crystal & system & functional & remark & result \\
\hline
reaction Al(iPr-amd)(CH3)2* → Al(CH3)2* + iPr-amd* on Al/Cu-terminated θ-CuAl2(101) & iPr-amd: N,N'-diisopropylacetamidinate & harmonic transition-state theory on rev-vdW-DF2 & this method missed its lab check on barriers & lg(k$_{fwd}$/s⁻¹) at 200 °C 10.9; lg(k$_{fwd}$/s⁻¹) at 300 °C 11.2; lg(k$_{fwd}$/s⁻¹) at 400 °C 11.5; log₁₀(k_−1/s⁻¹), reverse step, per site with θ = 1 for each reacting adsorbate, T = 300 °C 8.0; reactive sticking coefficient at 300 °C (log10) -0.9 \\
reaction Al(N(CH3)2)3* → Al(N(CH3)2)2* + N(CH3)2* on Al/Ni-terminated NiAl(110) precovered with 3.0 (Cp) per nm² & 1.64 nm² cell & harmonic transition-state theory on r2SCAN+rVV10//rev-vdW-DF2 & the same calculation in rev-vdW-DF2 missed its lab check on clean surfaces' barriers; the layer rearranges into a higher form than its reference, and a lower one may exist; may be too fast, as any rise to the separated fragments isn't counted & lg(k$_{fwd}$/s⁻¹) at 200 °C -6.7; lg(k$_{fwd}$/s⁻¹) at 300 °C -3.9; lg(k$_{fwd}$/s⁻¹) at 400 °C -1.8; log10 of the reactive sticking coefficient at 300 °C, neglecting site blocking by the layer -13.7 \\
N$_2$O(ads) → NO(ads) + N(ads) on Ru(0001) at a CO precoverage of 9.8 nm⁻² & 1.02 nm² cell & harmonic transition-state theory on optB88-vdW//rev-vdW-DF2 & the same calculation in rev-vdW-DF2 missed its lab check on clean surfaces' barriers; the barrier may be too high, as the path starts above the reactants' lowest state & lg(k$_{fwd}$/s⁻¹) at 200 °C 9.1; lg(k$_{fwd}$/s⁻¹) at 300 °C 9.6; lg(k$_{fwd}$/s⁻¹) at 400 °C 9.9; log₁₀(k_−1/s⁻¹), reverse step, per site with θ = 1 for each reacting adsorbate, T = 300 °C -4.3; log10 of the reactive sticking coefficient at 300 °C, neglecting site blocking by the layer 0.0 \\
reaction AlH(CH3)2* → AlH(CH3)* + CH3* on Al-terminated RuAl(100) precovered with 2.5 Me-amd per nm² & 1.61 nm² cell, Me-amd: N,N'-dimethylacetamidinate & harmonic transition-state theory on optB88-vdW//rev-vdW-DF2 & the same calculation in rev-vdW-DF2 missed its lab check on clean surfaces' barriers & lg(k$_{fwd}$/s⁻¹) at 200 °C 3.6; lg(k$_{fwd}$/s⁻¹) at 300 °C 5.3; lg(k$_{fwd}$/s⁻¹) at 400 °C 6.5; log₁₀(k_−1/s⁻¹), reverse step, per site with θ = 1 for each reacting adsorbate, T = 300 °C 6.2; log10 of the reactive sticking coefficient at 300 °C, neglecting site blocking by the layer 0.0 \\
the reaction Zn(C2H5)2* → Zn(C2H5)* + C2H5* on Rh(111) precovered with 15.9 Zn per nm² & 1.01 nm² cell & harmonic transition-state theory on r2SCAN+rVV10//rev-vdW-DF2 & the same calculation in rev-vdW-DF2 missed its lab check on clean surfaces' barriers; the slab's lower magnetic state isn't used; may be too fast, as any rise to the separated fragments isn't counted & lg(k$_{fwd}$/s⁻¹) at 200 °C 11.0; lg(k$_{fwd}$/s⁻¹) at 300 °C 11.2; lg(k$_{fwd}$/s⁻¹) at 400 °C 11.3; reactive sticking coefficient at 300 °C (log10) 0.0 \\
the reaction MoO2F2* → MoOF2* + O* on Mo(110) precovered with 7.1 CH3 per nm² & 1.12 nm² cell & harmonic transition-state theory on RPBE//rev-vdW-DF2 & may be too fast, as any rise to the separated fragments isn't counted & lg(k$_{fwd}$/s⁻¹) at 200 °C 5.3; lg(k$_{fwd}$/s⁻¹) at 300 °C 6.7; lg(k$_{fwd}$/s⁻¹) at 400 °C 7.7; log10 of the reactive sticking coefficient at 300 °C, neglecting site blocking by the layer -5.4 \\
splitting of surface-bound NiCl$_2$ into surface-bound NiCl and Cl on the Ni/Si-terminated (111) face of NiSi already carrying 7.8 adsorbed nickel atoms per square nanometer & 1.16 nm² cell & harmonic transition-state theory on rev-vdW-DF2 & this method missed its lab check on clean surfaces' barriers; it may split as it lands; the barrier may be too high, as the path starts above the reactants' lowest state; the saddle has no imaginary mode on a rigid slab & lg(k$_{fwd}$/s⁻¹) at 200 °C 9.8; lg(k$_{fwd}$/s⁻¹) at 300 °C 10.3; lg(k$_{fwd}$/s⁻¹) at 400 °C 10.6 \\
reaction Hf(CH3)2Cp2* → Hf(CH3)Cp2* + CH3* on Hf/N-terminated HfN(100) & - & harmonic transition-state theory on rev-vdW-DF2 & this method missed its lab check on barriers; an adsorbed state has a lower form, perhaps behind a barrier & lg(k$_{fwd}$/s⁻¹) at 200 °C 4.5; lg(k$_{fwd}$/s⁻¹) at 300 °C 5.8; lg(k$_{fwd}$/s⁻¹) at 400 °C 6.7 \\
reaction Al(CH$_3$CH(CH$_2$)CH$_3$)3Br* → Al(CH$_3$CH(CH$_2$)CH$_3$)3* + Br* on Al-terminated D023-ZrAl$_3$(110) & - & harmonic transition-state theory on rev-vdW-DF2 & this method missed its lab check on barriers; no saddle was found on the path; a reactant or product has no intact minimum & lg(k$_{fwd}$/s⁻¹) at 200 °C 12.1; lg(k$_{fwd}$/s⁻¹) at 300 °C 12.6; lg(k$_{fwd}$/s⁻¹) at 400 °C 12.9 \\
the reaction NiCl2* → NiCl* + Cl* on Ni-terminated δ-Ni2Si(100) (axes b < a < c) precovered with 13.4 Si per nm² & 1.05 nm² cell & harmonic transition-state theory on optB88-vdW//rev-vdW-DF2 & the same calculation in rev-vdW-DF2 missed its lab check on clean surfaces' barriers; the surface itself rearranges; it may split as it lands; the saddle is mainly another motion than the bond's breaking & lg(k$_{fwd}$/s⁻¹) at 200 °C 10.8; lg(k$_{fwd}$/s⁻¹) at 300 °C 11.1; lg(k$_{fwd}$/s⁻¹) at 400 °C 11.3 \\
reaction HCl* → Cl* + H* on Al-terminated Al$_3$Ta(110) precovered with 8.6 Cl per nm² & 1.4 nm² cell & harmonic transition-state theory on rev-vdW-DF2 & this method missed its lab check on clean surfaces' barriers; the surface itself rearranges; the layer has a lower arrangement that the search missed; may include a further rebuilding of the surface & lg(k$_{fwd}$/s⁻¹) at 200 °C 5.0; lg(k$_{fwd}$/s⁻¹) at 300 °C 6.2; lg(k$_{fwd}$/s⁻¹) at 400 °C 7.0 \\
CH$_3$C(CH)CH$_3$(ads) → CH$_3$CCH$_3$(ads) + CH(ads) on Mo/Si-terminated t-MoSi$_2$(110) & - & harmonic transition-state theory on RPBE//rev-vdW-DF2 & the barrier may be too low, as DFT didn't follow the whole path & lg(k$_{fwd}$/s⁻¹) at 200 °C 8.3; lg(k$_{fwd}$/s⁻¹) at 300 °C 9.3; lg(k$_{fwd}$/s⁻¹) at 400 °C 10.0; log₁₀(k_−1/s⁻¹), reverse step, per site with θ = 1 for each reacting adsorbate, T = 300 °C 4.9 \\
the reaction Co(acac)2* → Co(CH3C(O)CHC(CH2)O)(acac)* + H* on Si-terminated CoSi2(111) precovered with 2.7 N(CH3)2 per nm² & 1.49 nm² cell, acac: acetylacetonate & harmonic transition-state theory on rev-vdW-DF2 & this method missed its lab check on clean surfaces' barriers; may be too fast, as any rise to the separated fragments isn't counted & lg(k$_{fwd}$/s⁻¹) at 200 °C 4.6; lg(k$_{fwd}$/s⁻¹) at 300 °C 5.9; lg(k$_{fwd}$/s⁻¹) at 400 °C 6.8; log10 of the reactive sticking coefficient at 300 °C, neglecting site blocking by the layer -0.2 \\
the reaction Ir(C2H4)2* → Ir(C2H4)* + C2H4* on Ir(100) & - & harmonic transition-state theory on RPBE//rev-vdW-DF2 & a bond is so stretched that an adsorbate may be little more than its pieces & lg(k$_{fwd}$/s⁻¹) at 200 °C 10.6; lg(k$_{fwd}$/s⁻¹) at 300 °C 11.0; lg(k$_{fwd}$/s⁻¹) at 400 °C 11.2 \\
elementary step ScI$_3$* → ScI$_2$* + I* on Al$_3$Sc(111) (Al/Sc termination, CH$_3$ precoverage 8.6 nm⁻²) & 1.16 nm² cell & harmonic transition-state theory on optB88-vdW//rev-vdW-DF2 & the same calculation in rev-vdW-DF2 missed its lab check on clean surfaces' barriers; may be too fast, as any rise to the separated fragments isn't counted & lg(k$_{fwd}$/s⁻¹) at 200 °C -6.6; lg(k$_{fwd}$/s⁻¹) at 300 °C -3.3; lg(k$_{fwd}$/s⁻¹) at 400 °C -1.0; log10 of the reactive sticking coefficient at 300 °C, neglecting site blocking by the layer -6.5 \\
SiH$_3$N(CH$_3$)$_2$* → SiH$_2$N(CH$_3$)$_2$* + H* on Mo-precovered, Si-terminated Mo$_3$Si(110) (17.7 Mo/nm²) & 1.35 nm² cell & harmonic transition-state theory on r2SCAN+rVV10//rev-vdW-DF2 & the same calculation in rev-vdW-DF2 missed its lab check on clean surfaces' barriers; it may split as it lands; the saddle is mainly another motion than the bond's breaking; may be too fast, as any rise to the separated fragments isn't counted & lg(k$_{fwd}$/s⁻¹) at 200 °C 9.4; lg(k$_{fwd}$/s⁻¹) at 300 °C 10.0; lg(k$_{fwd}$/s⁻¹) at 400 °C 10.4 \\